{"compound": "hexagonal 2H-MoS2 (P63/mmc) with Mo sites 4.17% occupied by Fe (7.7×10²⁰ dopants/cm³)", "system": "bulk layered crystal, periodic array of neutral dopants, at the undoped r2SCAN+rVV10 lattice, site symmetry mm2, no spin-orbit coupling", "method": "LAK on r2SCAN+rVV10 geometries", "remark": "not checked against measurements; another form is close in energy, and other methods may prefer it", "theoretical mean energy of the minority-spin Fe d level in the gap (above the valence band edge) [eV]": 0.980, "theoretical bottom of the minority-spin Fe d level in the gap (above the valence band edge) [eV]": 0.55, "theoretical top of the minority-spin Fe d level in the gap (above the valence band edge) [eV]": 1.14, "filling of the minority-spin Fe d level in the gap [%]": 0.0, "share on Fe of the minority-spin Fe d level in the gap [%]": 45}